Simulation summary

compound  symmetry  system  functional  remark  result
In2As2TeSSe4  P3m1  2 + 2 superlattice  rev-vdW-DF2  -  E_f -0.27 eV atom⁻¹
PdAuNiSn₂  P3m1, trigonal  -  DFT (r2SCAN)  -  E_f -0.22 eV atom⁻¹
W₄B₃C₃  Amm2, orthorhombic  1 + 1 superlattice  DFT (r2SCAN)  doubtful: the cells may differ in a second way, such as a distortion that only some of them made, so their differences needn't come from the stated change  density of states within about 0.4 eV of the Fermi energy 0.348 states/eV per atom
HgCu2SbS4  I-42m  -  PET-MAD-S 1.6 (machine-learned potential)  -  C11 78.84 GPa; C12 58.53 GPa; C13 58.61 GPa; C33 82.08 GPa; C44 0.03 GPa
Ag2AlGaO4  P-3m1  1 + 1 superlattice  PBEsol+D3  -  E_f -1.81 eV atom⁻¹
MgIr₂Sn₂  Pmmn, orthorhombic  -  hybrid DFT (HSE06)  -  density of states within about 0.4 eV of the Fermi energy 0.306 states/eV per atom
Nb₅Pd  P4/mmm, tetragonal  -  DFT (r2SCAN)  -  ρ 9.009 g/cc; mean nearest-neighbour distance 2.820 Å; cell parameter a 3.311 Å; unit-cell parameter c 9.598 Å; mean interatomic distance between niobium and its 8 nearest neighbouring atoms 2.835 Å
ordered CaMg₂Se₁.₅S₁.₅  P2/c, monoclinic  2 + 2 superlattice  hybrid DFT (HSE06)  -  computed E_gap 3.40 eV
Ag2Sb2TeSe  P21/c  2 + 2 superlattice  DFT (r2SCAN)  -  ρ 5.885 g/cc; mean nearest-neighbour distance 2.665 Å; cell parameter a 8.866 Å; lattice parameter b 6.464 Å; unit-cell parameter c 13.12 Å; interaxial angle β in the conventional cell 90.03 °
NiSnBi₂  P3m1, trigonal  -  WC  doubtful: it includes the strain energy of another functional's geometry  E_f 0.29 eV atom⁻¹
KNaYb2Se4  P-6m2  1 + 1 superlattice  r²SCAN-L  -  effective mass of electrons 0.55 mₑ
Zr8NiPtAl2  P422  -  HSE03  -  density of states within about 0.4 eV of the Fermi energy 1.059 states/eV per atom